fluorinated wurtzite ZnO(10-10), with 11.9 F per nm², ligand transfer F* + AlF(CH3)2 → CH3* + AlF2(CH3), which hands CH3 to a top Zn atom (originally bonded to 4 F and 1 O), 1.34 nm² cell / HSE06-D3(BJ)//r²SCAN+rVV10 (remark: not checked against measurements; the surface is metastable, as it has a lower form) / adsorption energy before reaction (negative if bound): -1.69 eV / reaction energy (from the separated reactants to the separated products): -0.41 eV / reaction energy (from the separated reactants to the adsorbed products, before desorption): -2.05 eV / desorption energy of the gaseous product: 1.63 eV / reaction energy (from the separated reactants to the separated products, in the surface's lowest form found): -0.47 eV
β-Ga2O3 in C2/m, Ca on Ga's site next to Zr on Ga's site, in its lowest form at each charge / HSEsol (remark: not checked against measurements) / relaxation volume (charge +1, Fermi level at the valence band top): 18.5 Å³ / relaxation volume (charge +1, Fermi level at the conduction band bottom): 25.6 Å³
lone Cr adatom at a square-microfaceted A step on Al(111) / transition-state theory on r²SCAN+rVV10 (remark: this method missed its lab check on barriers; the prefactor is assumed, and may be tenfold off) / rate per path of descending the step by exchange (25 °C): 7.7e+10 s⁻¹
antipolar o-HfO2 (Pbca) with 6.25% Gd cation substitution compensated by 1.56% vacancies on the O sublattice, polar-phase (111) in-plane lattice, ε∥ = +1%, this phase in its lowest-energy epitaxial orientation, single quasirandom Hf30Gd2O63 supercell / r²SCAN+rVV10 / mean Bader charge of Gd: 2.22 e / mean Bader charge of Hf: 2.73 e / mean Bader charge of O: -1.37 e